DFT results

WMoS3Se (P3m1, #156) (-2% biaxial strain parallel to (0001)) was studied in PBE+D3(BJ) (remark: doubtful), where its CBM effective mass equals 0.48 m0.
HfSn2SiO8 (Cmmm, #65) (+3% biaxial strain parallel to (001)) was studied in revTPSS, where its CBM effective mass equals 0.27 m0.